First-principles data

According to PET-OMAD-S (machine-learned potential), Ge2 Mg1 Sc1 (space group Amm2) (+1.6% equibiaxial strain in (001)) has an energy relative to the unstrained cell of 4.820 meV/atom and a mean in-plane stress, positive in tension of 2.480 GPa.